DFT results

r²SCAN gives Ta_i at the core of the undissociated 60° dislocation in Si [Fd-3m, cubic] (Burgers vector 1/2⟨110⟩, line along ⟨110⟩, glide plane (111), core structure: glide set, with a 5/7 ring and its core atoms paired along the line, one defect per 15.4 Å of line) a dNN(Ta) at the dislocation core, q = +1 of 2.43 angstrom, a net atomic charge of Ta at the dislocation core from Löwdin population analysis, charge state +1 of 0.26 e, a distance r from the core center, most stable site, charge state +1 of 3.8 angstrom and a ΔV/V (Voronoi) of its most favorable site in the clean core (q = +1) of 1.0 %.